Calculated properties

crystal; case; theory; remark; result
H_i at the SiO2/Al0.25Ga0.75N interface for both polarities of Al0.25Ga0.75N; 2.6 Å into Al0.25Ga0.75N from interface 2, N face (000-1) of Al0.25Ga0.75N against SiO2, bonded to 1 N at charge +1 and to 3 Al at charge -1; HISS; "one site in one model; a metastable level in HSE06; the H stays a proton, with its electrons on the stack's own atoms; its depth differs with its charge; the same calculation in HSE06 missed its lab check"; ε(0/-1) − E_VBM, Al0.25Ga0.75N 2.76 eV
a Ga vacancy near the interface of Si3N4 on the polar faces of Al0.25Ga0.75N; 5.8 Å into the Al0.25Ga0.75N from interface 1, the metal face, (0001), of Al0.25Ga0.75N against Si3N4, at a site bonded to 4 N; DFT-HSE06; "one site in one model; this method missed its lab check"; "ε(0/-1) − E_VBM, Al0.25Ga0.75N 1.60 eV; EC − Et (0/-1, Al0.25Ga0.75N) 2.12 eV; ε(0/-1) − E_VBM, a-Si3N4 0.77 eV; trap depth below the conduction band of amorphous Si3N4, 0/-1 transition 3.67 eV; ε(-1/-2) − E_VBM, Al0.25Ga0.75N 1.96 eV; EC − Et (-1/-2, Al0.25Ga0.75N) 1.77 eV"
N vacancy with 2 H atoms added near the interface between Al2O3 and Al0.25Ga0.75N(0001); in the Al0.25Ga0.75N, 1.5 Å away from interface 1 with Al2O3, gallium face (0001); TASK; "one site in one model; a metastable level in HSE06; the passivant doesn't stay bonded at the defect; the defect moves or rebonds away from this site; an unsure charge correction; its depth differs with its charge; the same calculation in HSE06 missed its lab check"; "ε(+5/+4) − E_VBM, Al0.25Ga0.75N 1.36 eV; ε(+4/+3) − E_VBM, Al0.25Ga0.75N 0.74 eV"
a Ga vacancy near the interface of pseudomorphic Al0.25Ga0.75N on GaN(0001); 3.6 Å into the GaN from interface 1, the Ga face, (0001), of GaN against Al0.25Ga0.75N, at a site bonded to 4 N; DFT-HSE06; "one site in one model; this method missed its lab check"; "ε(-1/-2) − E_VBM, Al0.25Ga0.75N 2.06 eV; EC − Et (-1/-2, Al0.25Ga0.75N) 1.65 eV; ε(-2/-3) − E_VBM, GaN 2.22 eV; EC − Et (-2/-3, GaN) 0.99 eV; ε(-2/-3) − E_VBM, Al0.25Ga0.75N 2.46 eV; EC − Et (-2/-3, Al0.25Ga0.75N) 1.25 eV"